Task: estimate the LDA (VWN) result for NiAs2 (C2/c) (remark: doubtful: the gap is so narrow that the bands may be inverted).
Answer: conduction-band effective mass 0.61 mₑ